First-principles data

CaF2 in Fm-3m, Ba on Ca's site by DD-RSH-CAM (remark: this charge state isn't settled) => closest barium–fluorine distance, charge state +1 2.51 Å, displacement of Ba from the lattice site in charge state +1 0.07 Å, closest barium–fluorine distance, charge state -1 2.56 Å, displacement of Ba from the lattice site in charge state -1 0.13 Å, closest barium–fluorine distance, charge state -2 2.61 Å, displacement of Ba from the lattice site in charge state -2 0.01 Å